According to r2SCAN on r2SCAN+rVV10 geometries, an O atom (bonded to 2 O) of intact adsorbed O3 on amorphous Si3N4 with 4.3 NH2 and 4.3 NH per nm² (coverage 0.86 per nm²) (remark: one small patch, and a learned potential made the glass; the surface is metastable, as it has a lower form; at best metastable, as a reacted form is lower; less sure, as electrons probably drifted into a level that the hole pulls down) has a Bader charge of O (with the core hole, counting its charge) of -0.01 e and an adsorbate's gain of Bader electrons with the core hole (which overstates the charge transfer) of 0.53.

At the r2SCAN on r2SCAN+rVV10 geometries level, a C atom (bonded to 3 H and N; one of 8 alike) of intact adsorbed Ta(NMe2)5 on clean Ru(0001) (coverage = 0.99/nm2) (remark: at best metastable, as a reacted form is lower) shows a Bader charge of C (ground state) of 0.32 e, a Bader charge of C (with the core hole, counting its charge) of -0.80 e, an adsorbate's gain of Bader electrons with the core hole (which overstates the charge transfer) of 0.66 and a range of the initial-state C 1s shifts over the like atoms (highest less lowest) of 0.44 eV.

At the r2SCAN-D4//ωB97X-D3(BJ) level, an intermediate of the gas-phase ligand exchange Ir(acac)(CO)2 + SiH2I2 → IrI(CO)2 + SiH2IOC(CH3)(CHC(CH3)(O)) (singlet, with both the old and the new bonds; acac: acetylacetonate) (remark: not checked against measurements) shows an enthalpy at 298 K relative to the separated reactants of 69.7 kJ/mol.

At the r²SCAN level, face-centred cubic rhodium (111) with a thin melt-quenched Al2O3 cap layer (surface cell of 100 Å², layer of 50 atoms/nm², ensemble average over 2 samples) (remark: a learned potential made the layer) shows a mean Rh-Al bond length between added atoms and the substrate of 2.85 Å and a mean Rh-O bond length between added atoms and the substrate of 2.19 Å.

According to rev-vdW-DF2, the band of the bend of SiH bonded to three Si (6 modes per cell) at the reacting site after the step AsH3(g) → AsH2* + H* (at two bonded surface atoms (bare Si and bare Si)) on H-terminated Si(110) (apart from the reaction site) (slab model with a cell area of 1.3 nm²) (remark: not checked against measurements; the product may have lower forms) has an infrared intensity (per cell, field normal to the surface) of 4.2 km/mol.

According to ωB97M-V/SMD//B3LYP-D4, the aqueous cleavage of the Si-F bond of Si(SiH3)3-F (a cluster model of silicon after a halogen's etch) by water (helped by NH4⁺) (direct reaction in 1 M etchant without forming an adduct, 3 extra explicit solvent waters) (remark: this method missed its lab check) has a Gibbs energy barrier at 25 °C (largest rise from the reactants or any minimum reached first) of 80.1 kJ/mol, a log10 of the Eyring rate per bond in s⁻¹ (25 °C, 1 mol/L of etchant) of -1.2 and a log10 of the second-order Eyring rate constant per bond in L mol⁻¹ s⁻¹ (25 °C, dilute limit) of -1.2.

According to harmonic transition-state theory on rev-vdW-DF2, decomposition of surface-bound CHCHC to C2H2* and a carbon adatom on Si-terminated C54 TiSi2 (111) (remark: this method missed its lab check on barriers; the saddle has no imaginary mode on a rigid slab) has a log10 of the forward rate constant in s⁻¹ (200 °C) of 0.8, a log10 of the forward rate constant in s⁻¹ (300 °C) of 3.0 and a log10 of the forward rate constant in s⁻¹ (400 °C) of 4.5.

According to harmonic transition-state theory on rev-vdW-DF2, the reaction BCl* + H* → HCl* + B* on Rh(111) (remark: this method missed its lab check on barriers) has a log10 of the forward rate constant in s⁻¹ (200 °C, per site at unit coverages) of -8.2, a log10 of the forward rate constant in s⁻¹ (300 °C, per site at unit coverages) of -4.4, a log10 of the forward rate constant in s⁻¹ (400 °C, per site at unit coverages) of -1.7 and a log10 of the backward rate constant in s⁻¹ (300 °C, per site at unit coverages) of 9.7.

At the r2SCAN with semicore states level, a Zn atom (bonded to 4 O at 1.92 to 1.99 Å) in a-InGaZnO4 at a low density of 5.53 g/cm³ (quenched structure 1, no defects) (remark: such values missed their lab check; a learned potential made the glass) shows a quadrupole coupling C_Q of ⁶⁷Zn of 26.2 MHz.

At the transition-state theory on rev-vdW-DF2 on r2SCAN+rVV10 geometries level, one Ne atom in amorphous fluorinated silicon oxide (SiOF) with 7 at.% fluorine (simulation cell Si36F8O68) (remark: not checked against measurements; the glass is a bond-switching model; uncertain by an order of magnitude or more; a real film may be far more permeable; in some cells the top is approximate, as no saddle converged) shows a log10 of the permeability in mol/(m s Pa) (dilute gas, 25 °C, median over 5 cells) of -18.5, a log10 of the permeability in mol/(m s Pa) (dilute gas, 200 °C, median over 5 cells) of -16.7, a log10 of the permeability in mol/(m s Pa) (dilute gas, 400 °C, median over 5 cells) of -15.7 and a log10 of the permeability in mol/(m s Pa) (dilute gas, 900 °C, median over 5 cells) of -14.7.

At the HSE level, O-site N in amorphous In-Zn mixed oxide ([In]:[Zn] = 1:3) (O site originally coordinated by three Zn at 1.96, 1.96 and 1.99 Å and one In at 2.18 Å) (remark: a learned potential made the glass; not checked against measurements, and a related check on crystals missed; a single hole may be bound too weakly; one site in one model; may include the glass's own relaxation) shows a transition level below conduction band (+1/0) of 0.76 eV, a transition level below conduction band (0/-1) of 0.50 eV, a transition level above valence band (+1/0) of 1.17 eV and a transition level above valence band (0/-1) of 1.43 eV.

At the B2GP-PLYP-D3(BJ)//ωB97X-D3(BJ) level, gaseous OsOF3 (name: trifluorooxoosmium) (remark: not checked against measurements) shows an adiabatic ionization energy of 10.48 eV, a vertical electron affinity of 2.98 eV and an adiabatic electron affinity of 3.48 eV.